Computed values

GGA-PBEsol run on La6C2InSb (space group Fm-3m) (remark: without LO-TO splitting) finished: highest phonon wavenumber at q = 0 (without LO–TO splitting) = 378 cm-1
HSEsol run on LiCa2AgCl6 (space group R3), at 0.5 GPa finished: strong-absorption edge at α = 10 × 10⁴ cm⁻¹ = 6.442 eV, reflectance at 589 nm = 7.447 %, optical constant n at 589 nm = 1.751, imaginary refractive index (589 nm) = 0.000, optical constant n at 193 nm = 2.310, imaginary refractive index (193 nm) = 0.127
r²SCAN run on ordered PbNb0.5Ta0.5O3 (space group P4/mmm), at 8 GPa finished: volume = 13 Å³ per atom
AM05 run on FeCo9Pt2 (space group P3m1) finished: magnetization M = 1.5 μB per atom
HSE06+D3 run on xenon (Xe) (space group Fm-3m) finished: computed lowest direct band-gap energy E_dir = 7.383 eV, G_Hill = 0.83 GPa, VRH Young's modulus = 2.13 GPa, elastic modulus C11 = 2.22 GPa, elastic modulus C12 = 1.30 GPa, elastic modulus C44 = 1.25 GPa; vs experiment: Xe (solid, Fm-3m): band gap = 9.28 eV (exciton absorption spectrum)
r²SCAN run on CdZnPbO4 (space group P2/m), on the lattice of CdZnSnO4 finished: strong-absorption edge at α = 10 × 10⁴ cm⁻¹ = 2.641 eV, reflectance at 589 nm = 18.31 %, optical constant n at 589 nm = 2.454, imaginary refractive index (589 nm) = 0.295, optical constant n at 193 nm = 2.157, imaginary refractive index (193 nm) = 0.870
DSH run on C14H24Si2 (space group C2/m) finished: computed lowest direct band-gap energy E_dir = 7.729 eV
r²SCAN run on ZrTi3Co2Ni2Ge4 (space group Pm), at 1.5 GPa finished: a = 6.300 Å, lattice parameter b = 3.760 Å, unit cell dimension c = 7.083 Å, calculated density = 7.527 g/cm^3, mean nearest-neighbour distance = 2.443 Å, minimum first-shell coordination distance d_min of Ge = 2.332 Å